DFT results

Within PET-OMat-S (machine-learned potential), BaHf2O6Sr in #123 is found to have a volume of 14.5 A^3/atom.
Within Stillinger-Weber (force field), CdS5Zn4 in #160 ((0001)-plane biaxial strain: +1.2%) is found to have a volume of 21.0 A^3/atom.
Within DFT (PBEsol), Ca3F8Zn in #65 is found to have an effective mass of electrons of 0.59 m0.
Al2InN4Y in #8 was studied in PET-OMat-S (machine-learned potential), where its volume equals 11.5 A^3/atom.
CuH in #186 ((10-10)-plane biaxial strain: +2%) was studied in DFT-LDA (remark: without LO-TO splitting), where its highest phonon wavenumber at q = 0 (without LO–TO splitting) equals 1210 cm-1.
Within r2SCAN+D3(BJ)-ATM, HfO4Ti in #26 (+1.5% (100) biaxial strain, out-of-plane dimension fixed) is found to have a directionally averaged hole effective mass (harmonic mean) of 2.572 m0.
Within rev-vdW-DF2, Co3Ni3Pt2 in #99 is found to have a computed electronic band gap of 0.00 eV.
A two-dimensional structure of OSn was studied in DFT (r2SCAN), where its EA equals 2.36 eV.
MoS2Se2W in #187 ((0001)-plane biaxial strain: +1.5%) was studied in GFN1-xTB (tight binding), where its volume equals 18.7 A^3/atom.
C2GeMgZr4 in #187 was studied in PW91, where its near-Fermi-level density of states (DOS, window half-width ≈ 0.2 eV) equals 0.580 states/eV per atom.
Co4GeSi3 in #146 was studied in DFT (PBE) (remark: without LO-TO splitting), where its highest phonon wavenumber at q = 0 (without LO–TO splitting) equals 410 cm-1.
Li2O2Zn in #14 was studied in MACE-MPA-0 (machine-learned potential) (remark: without LO-TO splitting), where its highest phonon wavenumber at q = 0 (without LO–TO splitting) equals 617 cm-1.
Within DFT (PBEsol), PdPt3 in #65 is found to have a near-Fermi-level density of states (DOS, window half-width ≈ 0.2 eV) of 1.810 states/eV per atom.
Al2K2O3S in #166 was studied in DFT (PBE), where its volume equals 20.3 A^3/atom.
MgZnHgTe3 in C222 was studied in r2SCAN+D3(BJ)-ATM, where its directionally averaged hole effective mass (harmonic mean) equals 0.258 m0.
Within DFT-LDA, α-GaO4P ((0001)-plane biaxial strain: +1.2%) (remark: doubtful) is found to have a directionally averaged hole effective mass (harmonic mean) of 5.464 m0.
CoNiGe2 in Pmc21 was studied in DFT (PBE) (remark: doubtful: it includes the strain energy of another functional's geometry), where its E_f equals -0.24 eV/atom.
AlAs3Ga2 in #156 ((0001)-plane biaxial strain: +0.8%) was studied in DFT (r2SCAN), where its energy difference ΔE with respect to the unstrained lattice equals 1.590 meV atom⁻¹ and its mean biaxial stress (tension positive) equals 1.348 GPa.
Within DFT (PBE), C6Fe21Re2 in #225 is found to have an E_f of 0.03 eV/atom.
GeSi5 in #44 ([100]–[001] shear strain: +3.6%) was studied in GLLB-SC, where its directionally averaged hole effective mass (harmonic mean) equals 0.227 m0.
N3W2Zr in #164 was studied in SCAN, where its near-Fermi-level density of states (DOS, window half-width ≈ 0.2 eV) equals 0.397 states/eV per atom.
Within vdW-DF-cx, WC-type NV (remark: without LO-TO splitting) is found to have a highest phonon wavenumber at q = 0 (without LO–TO splitting) of 608 cm-1.
Within HSE06@PBE, SnGeO4 in Cc is found to have a computed electronic band gap of 4.31 eV.
Within DFT (PBEsol), Fe2ReSi in #225 is found to have an elastic stiffness constant C12 of 280.0 GPa, an elastic stiffness constant C44 of 108.8 GPa, a largest local magnetic moment (spin contribution) of 1.194 μ_B, an intraband plasma frequency ωp (isotropic average) of 4.245 eV, a direction-averaged ρλ of 10.30 10⁻¹⁶ Ω m² and a Poisson's ratio (Hill) of 0.413.
Within DFT (PBE), a two-dimensional structure of CrGe2MoTe6 (biaxially strained in plane by -2%) is found to have a magnetic moment of 0.59 μ_B/atom.
Within PBEsol+D3(BJ), BaO2Sr in #166 (-4.5% (0001) biaxial strain, out-of-plane dimension fixed) is found to have a computed smallest direct gap of 2.053 eV.
Within MACE-MPA-0 (machine-learned potential), GeTi in #216 is found to have a volume of 25.8 A^3/atom.
Br5Cl3Zr2 in #1 ((010)-plane biaxial strain: +1.2%) was studied in PET-OMat-S+D3(BJ) (machine-learned potential), where its energy difference ΔE with respect to the unstrained lattice equals 0.843 meV atom⁻¹ and its mean biaxial stress (tension positive) equals 0.349 GPa.
Within MACE-MPA-0 (machine-learned potential), HfOS3Zr in #74 (ordering with Imm2 symmetry, 36% of pairs unlike) is found to have an E_f of -1.86 eV/atom.
GeSi2Sn in #160 ((10-10)-plane biaxial strain: +1.5%) was studied in GFN1-xTB (tight binding), where its volume equals 25.0 A^3/atom.
Na2LiAlH6 in Fm-3m was studied in DFT (PBEsol), where its unit-cell edge length a equals 7.281 Å, its theoretical density equals 1.479 g cm⁻³, its average nearest-neighbor distance ⟨dNN⟩ equals 1.929 Å, its shortest Al–neighbor distance in the first coordination shell equals 1.749 Å and its longest Al bond length in the first coordination shell equals 1.749 Å. Experiment gives it a = 7.385 Å (cubic perovskite) and a density of 1.405 g/cm³.
Within rVV10, SiZr in #225 is found to have an elastic stiffness constant C44 of 23.05 GPa.